Calculated properties

CsKBr2 (space group R-3m), P = 3 GPa; r2SCAN+SOC; computed E_g: 5.12 eV
WPt2Cu (space group P4/mmm), (100) plane strained biaxially by -0.75%; rev-vdW-DF2; mean atomic volume: 14.3 Å^3/atom